First-principles data

Within DD-r2SCAN, interstitial H next to interstitial N in monoclinic HfO2 (P21/c) (net spin 1 μB at charge -1 and 0 μB at charge -2, in a metastable form at charge -2) (remark: one charge is never the lowest (negative U); the same atoms are lower as another defect; the host also self-traps holes; such values missed their lab check) is found to have a PL FWHM (0 K, hole capture, initial charge -2) of 0.55 eV.